First-principles data

InAgFr2Cl6 [Fm-3m, No. 225], O-on-Cl substitution, 1 in every 24 substituted | r²SCAN | total magnetization of the cell: 1 Bohr magnetons | maximum spin magnetic moment on a single atom: 0.543 Bohr magnetons